Calculated properties

We ran optB88-vdW//rev-vdW-DF2 on RhCp(CO)2 adsorbed on Rh(111) precovered with 10.2 O per nm² (1.57 nm² cell) (remark: the same calculation in rev-vdW-DF2 missed its lab check on clean surfaces; it may split as it lands) and found that its adsorption energy difference from the bare surface (positive if weaker) is 0.85 eV.